DFT results

According to derived from HSE06, and from the study of a defect (r2SCAN, against HSE06's band edges), substitutional germanium on the arsenic site (GeAs) in K₃Ta₂As₄O₁₂Cl (P3̄) has a depth of the dopant acceptor level from the nearest band edge of 2.10 eV.